First-principles data

When the Cl-Cl pair (Cl_O–Cl_O) in copper(I) oxide (Cu2O) in #224 (charge -2, atom: Cl with 6 Cu at 2.35 to 2.88 Å and 1 O at 2.86 Å, part of the defect) is calculated with HSE06 ΔSCF on r2SCAN geometries (remark: such values missed their lab check, which had only other elements), the core-level Cl 2p binding-energy shift (relative to Cl on O's site at charge +1) is -4.79 eV.